DFT results

Crystal & Symmetry & Theory & Result \\
\hline
La2Ni9Zn & Cmmm & r²SCAN & nearest neighbours (Ni–Ni) 2.43 Å; nearest neighbours (Ni–Zn) 2.49 Å; nearest neighbours (La–Ni) 2.83 Å \\
Y2HfPt3Si4 & P-4m2 & r²SCAN & electrons per atom (filled shells, Y 4d) 2.1; band centre from the Fermi level (filled shells, Y 4d) -2.85 eV; electrons per atom (filled shells, Hf 5d) 3.2; band centre from the Fermi level (filled shells, Hf 5d) -2.60 eV; electrons per atom (filled shells, Pt 5d) 8.9; band centre from the Fermi level (filled shells, Pt 5d) -4.57 eV \\
Sr3Te7Th & Imm2 & r2SCAN+rVV10 & volume 35 Å³/atom \\
F10NaY3 & Fm-3m & HSE06 & theoretical band gap 8.7 eV \\